Simulation summary

| crystal | symmetry | case | theory | electron work function [eV] | experimental value |
|---|---|---|---|---|---|
| Sr₅Si₇(001) surface | P2₁/m, No. 11 | - | r²SCAN+rVV10 | 1.84 | - |
| Co2TiSi | Fm-3m | (211) surface | r2SCAN meta-GGA | 3.88 | - |
| Zr₅O₂(510) surface | C2/c, No. 15 | - | r2SCAN meta-GGA | 3.68 | - |
| In₄Rh₂Hf₅(120) surface | Pbam, No. 55 | - | r2SCAN meta-GGA | 4.09 | - |
| AlFe₃Sc₂(10-11) surface | P6₃/mmc, No. 194 | - | r2SCAN meta-GGA | 3.30 | - |
| RhNb₅Ta₆(011) surface | Immm, No. 71 | - | DFT (PBEsol) | 3.94 | - |
| In₄Y₃Ca(12-38) surface | R-3m, No. 166 | - | r²SCAN+rVV10 | 3.32 | - |
| Ga₂CuLa(131) surface | Cmmm, No. 65 | - | r2SCAN meta-GGA | 3.48 | - |
| Sn2Se3 | P-3m1 | (0001) surface | r²SCAN+rVV10 | 5.07 | - |
| In₂ZnAg₆(130) surface | Cmcm, No. 63 | - | r2SCAN meta-GGA | 4.16 | - |
| Lu₃Se₂S₂(001) surface | C2/m, No. 12 | - | r²SCAN+rVV10 | 3.52 | - |
| CuAu-type BiLi(101) surface | - | - | r²SCAN+rVV10 | 4.02 | - |
| In₄Hg₂Rb(321) surface | I4/mmm, No. 139 | - | r²SCAN+rVV10 | 3.11 | - |
| Zn₂Au₄Pa₃(112) surface | C2/m, No. 12 | - | r²SCAN+rVV10 | 3.76 | - |
| Nd₅GeSe₄(110) surface | I4/m, No. 87 | - | r2SCAN meta-GGA | 2.47 | - |
| HoB₆(111) surface | Pm-3m, No. 221 | - | r2SCAN meta-GGA | 4.23 | HoB6 (Pm-3m): work function 3.42 eV (thermionic) |
| HgGeS(011) surface | Pmmn, No. 59 | - | r²SCAN+rVV10 | 4.40 | - |
| CoLaSi₃(100) surface | I4mm, No. 107 | spin polarization neglected | r2SCAN meta-GGA | 3.85 | - |
| InSc₆S₃(20-1) surface | P2₁/m, No. 11 | - | r2SCAN meta-GGA | 3.58 | - |
| Ga₆Mg₅(010) surface | Cmmm, No. 65 | - | r2SCAN meta-GGA | 4.02 | - |
| 6H-perovskite Os₂Ba₃LiO₉(0001) surface | - | - | r2SCAN meta-GGA | 3.51 | - |
| In₂SbTe(110) surface | P4/mmm, No. 123 | - | r²SCAN+rVV10 | 4.51 | - |
| Cu₃SrAs₂(201) surface | C2/m, No. 12 | - | r2SCAN meta-GGA | 3.82 | - |
| C40 TaSi₂(22-43) surface | - | - | r²SCAN+rVV10 | 4.53 | TaSi2 (P6222): work function 4.71 eV (298 K) |
| Ti₅CN₄(10-17) surface | R-3m, No. 166 | - | r2SCAN meta-GGA | 2.93 | - |
| Ru₃Co(10-11) surface | P6₃/mmc, No. 194 | - | r2SCAN meta-GGA | 4.71 | - |
| Co₄Mn₃Si(100) surface | I4/mmm, No. 139 | - | r2SCAN meta-GGA | 4.55 | - |
| Y₂SbSe(010) surface | Pmmn, No. 59 | - | r2SCAN meta-GGA | 3.13 | - |
| Rh₃Ti₄(107) surface | I4/mmm, No. 139 | - | r2SCAN meta-GGA | 4.33 | - |
| pilsenite (Bi₄Te₃) | R-3m, No. 166 | (10-17) facet | r²SCAN+rVV10 | 4.17 | - |
| Co₂UGe₂(102) surface | I4/mmm, No. 139 | - | r2SCAN meta-GGA | 3.99 | - |
| CoMgBaN₂(20-1) surface | C2/m, No. 12 | - | r2SCAN meta-GGA | 1.75 | - |